Compound, Space group, Method, Remark, Result, experimental value
monoclinic MnCuP4, #10, r²SCAN, -, density 4.878 g/cm³; mean nearest-neighbour distance 2.236 Å; a 5.010 Å; lattice parameter b 2.872 Å; c 5.735 Å; conventional unit-cell parameter β 90.76 degrees, -
orthorhombic Sc3Mo, #71, r²SCAN, -, density 4.598 g/cm³; mean nearest-neighbour distance 2.888 Å; a 4.070 Å; lattice parameter b 4.819 Å; c 8.501 Å; avg. NN distance at the Sc site (14 neighbors) 3.240 Å, -
trigonal Zr2N, #164, r²SCAN, -, density 6.623 g/cm³; mean nearest-neighbour distance 2.281 Å; a 3.289 Å; c 5.257 Å; avg. NN distance at the Zr site (3 neighbors) 2.281 Å, -
monoclinic Zn3SeS2, #9, PBEsol, -, density 4.647 g/cm³; mean nearest-neighbour distance 2.337 Å; a 6.672 Å; lattice parameter b 11.56 Å; c 6.669 Å; conventional unit-cell parameter β 109.4 degrees, -
tetragonal Sr4PbTe5, #87, r²SCAN, -, density 5.334 g/cm³; mean nearest-neighbour distance 3.324 Å; a 10.57 Å; c 6.667 Å; avg. NN distance at the Te site (6 neighbors) 3.339 Å, -
InSbO4, I-4, HSE06, -, density 3.519 g/cm³; mean nearest-neighbour distance 1.896 Å; a 5.860 Å; c 8.261 Å; avg. NN distance at the Sb site (4 neighbors) 1.869 Å, InSbO4 (monoclinic): density = 6.89 g/cm³
SrRhCl6, R-3m, PBEsol, doubtful, density 3.154 g/cm³; a 10.06 Å; c 7.270 Å; avg. NN distance at the Sr site (12 neighbors) 3.395 Å, -
Ga5PAs4, Imm2, r²SCAN, -, density 5.077 g/cm³; mean nearest-neighbour distance 2.417 Å; a 3.979 Å; lattice parameter b 19.88 Å; c 5.618 Å; avg. NN distance at the Ga site (4 neighbors) 2.435 Å, -
monoclinic CdPb3Sn2S6, #6, PBEsol, -, density 6.665 g/cm³; mean nearest-neighbour distance 2.784 Å; a 5.829 Å; lattice parameter b 4.062 Å; c 12.24 Å; conventional unit-cell parameter β 90.26 degrees, -
trigonal germanium(IV) oxide (GeO2), #164, r²SCAN+D3(BJ), -, density 5.336 g/cm³; mean nearest-neighbour distance 1.908 Å; a 2.860 Å; c 4.596 Å; avg. NN distance at the Ge site (6 neighbors) 1.908 Å, GeO2 (amorphous): density = 3.638 g/cm³
tetragonal NbZn, #123, r²SCAN, -, density 8.278 g/cm³; mean nearest-neighbour distance 2.817 Å; a 2.829 Å; c 3.966 Å; avg. NN distance at the Nb site (12 neighbors) 2.821 Å, -
rhombohedral Hg3MgSe2Te2, #160, r²SCAN, -, density 6.796 g/cm³; mean nearest-neighbour distance 2.709 Å; a 4.482 Å; c 43.78 Å; avg. NN distance at the Mg site (4 neighbors) 2.699 Å, -
hexagonal La2LuScO6, #187, r²SCAN, -, density 5.101 g/cm³; mean nearest-neighbour distance 2.250 Å; a 6.041 Å; c 6.115 Å; avg. NN distance at the Lu site (6 neighbors) 2.239 Å, -
tetragonal Ti2WIn, #123, r²SCAN, -, density 9.406 g/cm³; mean nearest-neighbour distance 2.780 Å; a 3.293 Å; c 6.419 Å; avg. NN distance at the In site (14 neighbors) 3.078 Å, -
Au2CaSiSe2Te2, C2, PBEsol, -, density 7.050 g/cm³; mean nearest-neighbour distance 2.515 Å; a 10.83 Å; lattice parameter b 6.716 Å; c 7.001 Å; conventional unit-cell parameter β 125.9 degrees, -
monoclinic CdZn2SeS2, #9, HSE06, -, density 4.705 g/cm³; mean nearest-neighbour distance 2.397 Å; a 6.909 Å; lattice parameter b 12.06 Å; c 6.929 Å; conventional unit-cell parameter β 109.2 degrees, -
trigonal SrNiSeO6, #149, r²SCAN, -, density 4.835 g/cm³; mean nearest-neighbour distance 1.882 Å; a 4.838 Å; c 5.443 Å; avg. NN distance at the Se site (6 neighbors) 1.797 Å, -
trigonal BaAl2ZrO6, #164, r²SCAN, -, density 4.919 g/cm³; mean nearest-neighbour distance 1.939 Å; a 3.533 Å; c 11.82 Å, -
monoclinic La4NiPt3Si4, #5, r²SCAN, -, density 8.336 g/cm³; mean nearest-neighbour distance 2.640 Å; a 6.015 Å; lattice parameter b 14.45 Å; c 6.016 Å; conventional unit-cell parameter β 90.78 degrees, -
monoclinic Li2Ga2Se3S, #5, HSE06, -, density 3.893 g/cm³; mean nearest-neighbour distance 2.376 Å; a 12.11 Å; lattice parameter b 5.828 Å; c 5.764 Å; conventional unit-cell parameter β 117.7 degrees, -
orthorhombic Ta2TiAl9, #69, r²SCAN, -, density 5.771 g/cm³; mean nearest-neighbour distance 2.699 Å; a 5.416 Å; lattice parameter b 8.539 Å; c 16.24 Å; avg. NN distance at the Ti site (12 neighbors) 2.809 Å, -
Ti5Ta, P-1, r²SCAN, -, density 6.697 g/cm³; mean nearest-neighbour distance 2.737 Å; a 2.854 Å; lattice parameter b 5.453 Å; c 7.101 Å; avg. NN distance at the Ta site (8 neighbors) 2.778 Å, -
cubic SrCaAgP, #216, HSE06, -, density 4.375 g/cm³; mean nearest-neighbour distance 3.203 Å; a 7.396 Å; avg. NN distance at the P site (8 neighbors) 3.203 Å, -
monoclinic silver dithionate (AgSO3), #11, r²SCAN, -, density 4.986 g/cm³; mean nearest-neighbour distance 1.708 Å; lattice parameter b 6.595 Å; c 6.614 Å; conventional unit-cell parameter β 95.17 degrees; average first-shell bond length around the S site 1.723 Å, -
rhombohedral CsScTe2, #166, r²SCAN, -, density 4.941 g/cm³; mean nearest-neighbour distance 3.181 Å; a 4.359 Å; c 26.54 Å; avg. NN distance at the Te site (3 neighbors) 2.980 Å, -
B2 LuZn, -, PBEsol, -, density 9.882 g/cm³; mean nearest-neighbour distance 2.971 Å; a 3.431 Å; avg. NN distance at the Lu site (8 neighbors) 2.971 Å, "a = 3.491 Å (CsCl type, 298 K)"
orthorhombic CuSn3O4, #25, r²SCAN+rVV10, -, density 5.978 g/cm³; mean nearest-neighbour distance 2.051 Å; a 3.885 Å; lattice parameter b 7.345 Å; c 4.709 Å; avg. NN distance at the Cu site (4 neighbors) 1.936 Å, -
tetragonal Ag5AuCu2, #139, r²SCAN, -, density 11.25 g/cm³; mean nearest-neighbour distance 2.809 Å; a 5.617 Å; c 8.074 Å; avg. NN distance at the Ag site (12 neighbors) 2.824 Å, -
cubic Sc3AlIr4, #229, PBEsol, -, density 12.49 g/cm³; mean nearest-neighbour distance 2.718 Å; a 6.277 Å; average bond length from Sc to its 8 closest atoms 2.718 Å; average bond length from Al to its 8 closest atoms 2.718 Å, -
tetragonal lanthanum orthovanadate (LaVO4), #88, r²SCAN, -, density 5.220 g/cm³; mean nearest-neighbour distance 1.851 Å; a 5.199 Å; c 11.95 Å; avg. NN distance at the V site (4 neighbors) 1.718 Å, -
tetragonal NiPdIn4, #123, r²SCAN, -, density 8.359 g/cm³; mean nearest-neighbour distance 2.696 Å; a 4.422 Å; c 6.344 Å; avg. NN distance at the Pd site (8 neighbors) 2.760 Å, -
orthorhombic Al3BAs2P2, #42, HSE06, -, density 3.300 g/cm³; mean nearest-neighbour distance 2.179 Å; a 7.553 Å; lattice parameter b 7.605 Å; c 10.64 Å; average bond length from B to its 4 closest atoms 2.064 Å, -